DFT results

rutile WO2, -3% (001) biaxial strain by DFT (PBEsol) → density of states within about 0.2 eV of the Fermi level 0.291 states/eV per atom
SnWMn (P6_3/mmc), fixed MnFeSn cell by DFT (PBE) → density of states within about 0.2 eV of the Fermi level 0.594 states/eV per atom, spin polarisation near the Fermi level -1.29 %, largest spin moment on one atom 2.122 μB
ErLiSe2 (R-3m), under biaxial strain of +2.4% in the (0001) plane, other dimensions fixed by DFT (PBE) (remark: doubtful) → density of states within about 0.2 eV of the Fermi level 0.784 states/eV per atom, spin polarisation near the Fermi level -66.49 %
L21 SnRh2Mn by rSCAN → density of states within about 0.2 eV of the Fermi level 0.317 states/eV per atom, mean Fermi velocity 5.922 10⁵ m/s, spin polarisation near the Fermi level 50.98 %, largest spin moment on one atom 3.910 μB
Cu2ThSi2 (P4/nmm) by DFT (r2SCAN) → density of states within about 0.2 eV of the Fermi level 0.248 states/eV per atom
ReTiS2Se2, two-dimensional crystal by DFT (LDA) → density of states within about 0.2 eV of the Fermi level 0.347 states/eV per atom
ordered W0.25Mo0.75N (P-3m1), +1% (0001) biaxial strain by DFT (PBE) → density of states within about 0.2 eV of the Fermi level 0.385 states/eV per atom, energy relative to the unstrained cell 4.338 meV/atom, mean in-plane stress, positive in tension 6.710 GPa
InCuAu (F-43m), fixed AuAgIn cell by RPBE → density of states within about 0.2 eV of the Fermi level 0.461 states/eV per atom